Calculated properties

- CuBiP2Se6 (monolayer, CuInP2S6-type), in a form with the mobile ion in the middle plane, moved towards the phosphorus, on the polar form's lattice: DFT (PBEsol) (remark: not checked against measurements) energy difference from the polar phase 52.78 meV per 10-atom cell
- CuYP2Se6 (monolayer, CuInP2S6-type), in a form with no polar shift, on its own relaxed lattice: DFT (LDA) (remark: not checked against measurements) energy difference from the polar phase 39.79 meV per 10-atom cell
- a CuInP2S6-type monolayer of CuInP2Se6, at +4% biaxial strain, in a form with no polar shift, on the polar form's lattice: DFT (PBEsol) (remark: not checked against measurements) energy difference from the polar phase 158.51 meV per 10-atom cell